Calculated properties

1. a shorted capacitor of polar (Pca21) Hf0.5Zr0.5O2 (001) between Mo(110) electrodes, 8 cation planes thick, ordered alloy, bcc Mo strained to fit the film, abrupt single-domain model, polarization counted from cubic fluorite, with Ta in place of the metal of the electrode's first plane at its top interface, polarized away from the top interface, at the interface that the polarization points toward: r2SCAN+rVV10 (remark: not checked against measurements; the film reconstructed here) d_int (last cation plane of the film to first plane of the electrode) 2.56 Å, rumpling of the electrode's first atomic plane 0.31 Å, area-normalized Bader charge of the adjacent half-electrode 0.26 e/nm², average net charge on the film's outermost oxygen atoms from Bader analysis -1.26 e, maximum protrusion of film oxygen beyond the film's outermost cations 1.08 Å
2. ZnO (space group P63mc) with 1.39% B occupancy of the Zn sites (5.9×10²⁰ B atoms per cm³), periodic array of neutral dopants, at the undoped r2SCAN lattice, no spin-orbit coupling: LAK on r2SCAN geometries (remark: the same calculation in HSE06 missed its lab check) Burstein–Moss shift of the undoped host at the same electron concentration in the rigid-band approximation 0.923 eV, optical effective mass of the undoped host in the rigid-band approximation at the same electron concentration 0.398 m_e, unscreened Drude plasma frequency of the pure host with equivalent rigid-band electron doping 1.43 eV
3. a-InGaZnO (In:Ga:Zn = 1:3:2), In atom (with a share of the trapped electrons; neighbours O at 2.17, 2.24, 2.31, 2.40 and 2.61 Å; nearest metal Zn at 2.62 Å; 2.95 Å from the defect) at interstitial H (charge -1; as a hydroxyl; nearest metals Zn at 2.4 Å, Ga at 2.4 Å, In at 2.7 Å, Zn at 2.8 Å and Zn at 2.8 Å): r2SCAN (remark: such values missed their lab check, which had only other elements; a learned potential made the glass; metals trap two of the electrons, and in HSE06 such forms are almost never as stable as charge +1) ¹¹⁵In NQCC (C_Q) -333 MHz, asymmetry parameter of the nuclear quadrupole interaction 0.71
4. pyridine adsorbed on hydroxylated tetragonal SrTiO3(001), SrO-ended, with 3.3 OH that bridge two Sr and 3.3 lattice OH per nm², coverage 0.83 per nm², intact: HSE06-D3//r2SCAN+rVV10 (remark: not checked against measurements; the real surface's reconstruction is left out; the surface is metastable, as it has a lower form) adsorption energy E_ads (negative = exothermic) -0.86 eV